Q: What does r2SCAN+D3(BJ)-ATM+SOC give for orthorhombic ZrTaCN [Pmm2] (on the lattice of HfZrCN)?
A: The density of electronic states g(E) within roughly 0.2 eV on either side of the Fermi level is 0.222 states/eV per atom.

Task: estimate the DFT-HSE06 result for monoclinic Ga<sub>4</sub>Se<sub>3</sub>S<sub>2</sub> [C2/m].
Answer: density of electronic states g(E) within roughly 0.2 eV on either side of the Fermi level 0.170 states/eV per atom

Q: What does DFT-r2SCAN give for orthorhombic NbAlO<sub>4</sub> [Pnc2]?
A: The atomic volume is 10.1 Å3/atom.

Q: What does DFT-HSE06 give for Sr2Mg2SiGe [P4mm]?
A: The c<sub>44</sub> is 34.38 GPa, the Poisson's ratio (Voigt–Reuss–Hill average) is 0.193, the polycrystalline longitudinal sound velocity is 5.080 km/s, the polycrystalline transverse sound velocity is 3.133 km/s and the Debye characteristic temperature from elastic data is 347.1 K.

Task: estimate the DFT-r2SCAN result for rhombohedral GaTa<sub>2</sub>B [R3m].
Answer: lowest ω<sub>opt</sub>(Γ) (< 0 if imaginary) 108.9 cm-1

Q: What does DFT-PBEsol give for Ta3PtN [Pm-3m] (on the lattice of V3PtN) (remark: without LO-TO splitting)?
A: The highest phonon wavenumber at q = 0 (without LO–TO splitting) is 939 cm-1.

Task: estimate the DFT (LDA) result for tetragonal Fe<sub>4</sub>LaCa<sub>3</sub>C<sub>4</sub> [I4mm].
Answer: density of electronic states g(E) within roughly 0.4 eV on either side of the Fermi level 0.736 states/eV per atom

Task: estimate the DFT-PBEsol result for orthorhombic Al<sub>2</sub>Ru [Pnma].
Answer: compression modulus 174 GPa

Q: What does DFT-PBEsol give for Pt2Te [P63/mmc] (+3% uniaxial strain along [1-100])?
A: The density of electronic states g(E) within roughly 0.2 eV on either side of the Fermi level is 0.479 states/eV per atom, the strain energy E<sub>s</sub> is 5.084 meV/atom and the uniaxial stress σ (positive in tension) is 2.903 GPa.

Task: estimate the rev-vdW-DF2 result for rhombohedral ordered In<sub>0.5</sub>Ga<sub>0.5</sub>S [R3m] (remark: without LO-TO splitting).
Answer: highest phonon wavenumber at q = 0 (without LO–TO splitting) 316 cm-1

Q: What does DFT-PBEsol give for tetragonal Ag<sub>2</sub>CaGe<sub>2</sub> [I4/mmm] (-2% uniaxial strain along [110])?
A: The density of electronic states g(E) within roughly 0.2 eV on either side of the Fermi level is 0.292 states/eV per atom, the strain energy E<sub>s</sub> is 1.542 meV/atom and the uniaxial stress σ (positive in tension) is -1.434 GPa.

Q: What does BLYP give for La2PbSnO6 [R-3]?
A: The calculated band gap is 2.65 eV.

Q: What does r2SCAN+D3(BJ)-ATM give for Y3PdAg2 [P4/mmm] (on the lattice of Sc3PdAg2)?
A: The density of electronic states g(E) within roughly 0.2 eV on either side of the Fermi level is 0.648 states/eV per atom.

Q: What does PET-OMAD-S (machine-learned potential) give for BeCdSn2Bi4 [I-4]?
A: The isotropic shear modulus μ (Hill approximation) is 13.98 GPa, the E<sub>Hill</sub> is 37.49 GPa, the c<sub>11</sub> is 50.13 GPa, the c<sub>12</sub> is 32.83 GPa, the c<sub>13</sub> is 33.75 GPa and the c<sub>33</sub> is 53.06 GPa.

Task: estimate the MACE-MPA-0+D3(BJ) (machine-learned potential) result for Cs2ThPbS4 [P2/m].
Answer: Debye characteristic temperature from elastic data 198.4 K

Q: What does rev-vdW-DF2 give for rhombohedral In<sub>2</sub>Ti<sub>2</sub>N [R-3m]?
A: The density of electronic states g(E) within roughly 0.2 eV on either side of the Fermi level is 0.542 states/eV per atom.

Q: What does DFT-HSE06 give for tetragonal RbClF [I4/mmm]?
A: The calculated lowest direct bandgap is 4.636 eV.

Q: What does DFT-PBEsol give for cubic VAu<sub>3</sub>Se<sub>4</sub> [P-43m] (+0.75% biaxial strain in the (110) plane)?
A: The calculated lowest direct bandgap is 0.746 eV.

Task: estimate the DFT-PBEsol result for SnGeSi8 [R3m].
Answer: compression modulus 82 GPa

Task: estimate the vdW-DF-cx result for tetragonal Zn<sub>2</sub>IrMg [P4/mmm].
Answer: atomic volume 14.5 Å3/atom

Task: estimate the rVV10 result for monoclinic Zn<sub>3</sub>Pb<sub>3</sub>Te<sub>5</sub>Se [Cm] (remark: doubtful).
Answer: m<sub>e</sub>* 0.21 m_e

Task: estimate the DFT-PBEsol result for orthorhombic Al<sub>2</sub>InAs<sub>3</sub> [Imm2].
Answer: polycrystalline longitudinal sound velocity 5.042 km/s, polycrystalline transverse sound velocity 2.799 km/s and Debye characteristic temperature from elastic data 319.6 K

Task: estimate the PBEsol+DMFT result for trigonal WMnBaO<sub>6</sub> [P312] (-1% uniaxial strain along [11-20]).
Answer: largest screened d-shell local moment in the paramagnetic phase 2.941 μ_B and maximum instantaneous local moment of a d shell 3.146 μ_B

Task: estimate the DFT-HSE06 result for MgCd3SeTe3 [P3m1] (-0.75% uniaxial strain along [11-20]) (remark: without LO-TO splitting).
Answer: highest phonon wavenumber at q = 0 (without LO–TO splitting) 265 cm-1